Computed values

compound & space group & case & functional & remark & highest Γ-point phonon frequency [cm-1] \\
\hline
HfW$_{3}$N$_{2}$ & P4mm, No. 99 & - & DFT-HSE06 & without LO-TO splitting & 649 \\
Hg$_{6}$Se$_{4}$TeS & C222, No. 21 & - & Stillinger-Weber (force field) & without LO-TO splitting & 327 \\
NbMnIn & P6$_{3}$/mmc, No. 194 & - & DFT-PBEsol & without LO-TO splitting & 232 \\
Mn$_{3}$Fe$_{2}$Ni & P3m1, No. 156 & - & PET-OMat-S (machine-learned potential) & without LO-TO splitting & 267 \\
NaIn$_{2}$LaP$_{2}$ & P$\bar{3}$m1, No. 164 & - & PET-OMAD-S (machine-learned potential) & without LO-TO splitting & 213 \\
NaZnPbSb & F$\bar{4}$3m, No. 216 & - & DFT-PBEsol & without LO-TO splitting & 143 \\
Lu2InGaC2O2 & P3m1 & - & DFT-PBEsol & without LO-TO splitting & 619 \\
TiVMn$_{4}$ & P$\bar{3}$m1, No. 164 & - & DFT-PBEsol & without LO-TO splitting & 382 \\
ordered Hf$_{0.5}$Zr$_{0.5}$ & P$\bar{6}$m2, No. 187 & ε$_{biax}$ = +1% in the (0001) plane & DFT (LDA) & without LO-TO splitting & 143 \\
Cr$_{13}$CoIr$_{2}$ & P4/mmm, No. 123 & - & DFT-PBEsol & doubtful; without LO-TO splitting & 343 \\
Pb$_{3}$HgTe$_{4}$ & P4/mmm, No. 123 & - & PET-MAD-S 1.6 (machine-learned potential) & without LO-TO splitting & 112 \\
H$_{2}$InCl$_{5}$ & P1, No. 1 & - & SevenNet-l3i5+D3(BJ) (machine-learned potential) & without LO-TO splitting & 2665 \\